Calculations on a Ga atom (with a share of the trapped electrons; neighbours O at 1.85, 1.86 and 1.95 Å; nearest metal Zn at 2.45 Å; 1.65 Å from the defect) at an O vacancy (charge 0; the missing O was bonded to 1 Ga and 2 Zn; nearest metals Zn at 1.6 Å, Zn at 1.6 Å, Ga at 1.6 Å, Zn at 3.2 Å and Zn at 3.4 Å) in amorphous Ga-Zn oxide (Ga:Zn = 1:5) with HSE06 on r2SCAN geometries (remark: such values missed their lab check; a learned potential made the glass) yield a ⁷¹Ga QCC (C_Q) of 18.6 MHz and a η (EFG) of 0.63.
Calculations on a Ga atom (neighbours O at 1.83, 1.84 and 1.85 Å; H at 1.65 Å; nearest metal Zn at 3.05 Å; 1.65 Å from the defect) at an O vacancy holding one H (charge -1; as H on metal; the missing O was bonded to 1 In and 2 Ga; nearest metals Ga at 1.9 Å, Ga at 1.9 Å, Zn at 3.0 Å, Ga at 3.1 Å and Ga at 3.2 Å) in amorphous indium gallium zinc oxide with an atomic ratio of In:Ga:Zn = 1:2:1 with LAK on r2SCAN geometries (remark: such values missed their lab check; a learned potential made the glass; it may ionize in a larger cell; metals trap two of the electrons, and in HSE06 such forms are almost never as stable as charge +1; includes a lasting rearrangement of the glass) yield a ⁷¹Ga QCC (C_Q) of 10.6 MHz and a η (EFG) of 0.51.
Calculations on a Ga atom (bonded to 5 O; 3.81 Å from the defect) at an O vacancy holding one H (charge +1; as H on metal; the missing O was bonded to 1 In and 3 Ga; nearest metals Ga at 1.9 Å, Ga at 1.9 Å, Ga at 2.4 Å, In at 2.7 Å and Ga at 3.2 Å) in a-InGaO (In:Ga = 1:2) with HSE06 on r2SCAN geometries (remark: such values missed their lab check; a learned potential made the glass) yield a ⁷¹Ga QCC (C_Q) of -22.9 MHz.
Calculations on a Ga atom (bonded to 4 O; 3.59 Å from the defect) (the lower in coupling of 2 such) at an O vacancy holding two H (charge 0; as two H on metals; the missing O was bonded to 1 In, 1 Ga and 2 Zn; nearest metals In at 2.1 Å, Zn at 2.1 Å, Zn at 2.1 Å, Ga at 2.5 Å and Zn at 3.4 Å) in amorphous In-Ga-Zn oxide (In:Ga:Zn = 1:1:2) with LAK on r2SCAN geometries (remark: such values missed their lab check; a learned potential made the glass) yield a ⁷¹Ga QCC (C_Q) of -11.0 MHz.
Calculations on a Ga atom (bonded to 4 O at 1.83 to 1.89 Å) (the 3rd highest in coupling of 3 such) in a-GaZnO (Ga:Zn = 1:1) (defect-free, quenched sample 7) with r2SCAN with semicore states (remark: such values missed their lab check; a learned potential made the glass) yield a ⁷¹Ga QCC (C_Q) of 16.0 MHz.
Calculations on a Ga atom (bonded to 4 O at 1.79 to 1.92 Å) in amorphous In-Ga oxide (In:Ga = 2:1) (defect-free, quenched sample 5) with LAK on r2SCAN geometries (remark: such values missed their lab check; a learned potential made the glass) yield a ⁷¹Ga QCC (C_Q) of -15.2 MHz.
With LAK on r2SCAN geometries, we obtain for a Ga atom (bonded to 4 O; 3.45 Å from the defect) at an O vacancy (charge +2; the missing O was bonded to 1 In and 2 Ga; nearest metals In at 2.4 Å, Ga at 2.9 Å, In at 3.3 Å, Ga at 3.4 Å and Ga at 3.5 Å) in a-InGaO (In:Ga = 1:1) (remark: such values missed their lab check; a learned potential made the glass; includes a lasting rearrangement of the glass) a ⁷¹Ga QCC (C_Q) of 11.2 MHz.
With LAK on r2SCAN geometries, we obtain for a Ga atom (bonded to 4 O at 1.82 to 1.87 Å) (the higher in coupling of 2 such) in a-GaZnO (Ga:Zn = 5:1) (defect-free, quenched sample 5) (remark: such values missed their lab check; a learned potential made the glass) a ⁷¹Ga QCC (C_Q) of 20.1 MHz.
With r²SCAN, we obtain for a Ga atom (bonded to 3 O and 1 H; to 4 O without the defect; 1.56 Å from the defect) at an O vacancy with one H 2.9 Å away (charge -1; as H on metal; the missing O was bonded to 1 In and 2 Ga; the metals nearest to the vacant site are Ga at 1.4 Å, Ga at 1.6 Å, In at 2.2 Å, Ga at 2.8 Å and Ga at 3.5 Å) in amorphous indium gallium zinc oxide with an atomic ratio of In:Ga:Zn = 2:3:1 (remark: such values missed their lab check; a learned potential made the glass; metals trap two of the electrons, and in HSE06 such forms are almost never as stable as charge +1) a ⁷¹Ga QCC (C_Q) of -12.9 MHz and a η (EFG) of 0.49.
Calculations on a Ga atom (bonded to 4 O; 3.74 Å from the defect) at an O vacancy (charge +2; the missing O was bonded to 2 Ga and 1 Zn; nearest metals Ga at 2.0 Å, Zn at 2.5 Å, Zn at 3.1 Å, Ga at 3.2 Å and Zn at 3.4 Å) in amorphous In-Ga-Zn oxide (In:Ga:Zn = 1:3:6) with LAK on r2SCAN geometries (remark: such values missed their lab check; a learned potential made the glass; includes a lasting rearrangement of the glass) yield a ⁷¹Ga QCC (C_Q) of -13.4 MHz.
Calculations on a Ga atom (bonded to 5 O; 2.76 Å from the defect) (the higher in coupling of 2 such) at interstitial H (charge -1; as a hydroxyl; nearest metals Ga at 2.6 Å, Ga at 2.6 Å, Ga at 2.8 Å, Ga at 2.8 Å and In at 3.0 Å) in a-InGaO (In:Ga = 1:5) with LAK on r2SCAN geometries (remark: such values missed their lab check; a learned potential made the glass; the structure isn't a minimum in HSE06; metals trap two of the electrons, and in HSE06 such forms are almost never as stable as charge +1; includes a lasting rearrangement of the glass) yield a ⁷¹Ga QCC (C_Q) of 9.4 MHz.
Calculations on a Ga atom (bonded to 4 O; 3.54 Å from the defect) at interstitial H (charge -1; as H on metal; nearest metals Ga at 1.5 Å, Ga at 3.3 Å, Zn at 3.3 Å, Ga at 3.3 Å and Ga at 3.4 Å) in a-GaZnO (Ga:Zn = 2:1) with HSE06 on r2SCAN geometries (remark: such values missed their lab check; a learned potential made the glass; usually not the lowest form at this charge; includes a lasting rearrangement of the glass) yield a ⁷¹Ga QCC (C_Q) of 11.0 MHz.